PBEsol predicts that VTi2Si3 [Amm2] (under biaxial strain of +0.8% in the (100) plane) has a lowest Γ-point phonon frequency excluding acoustic modes (imaginary reported as negative) of 148.2 cm^-1.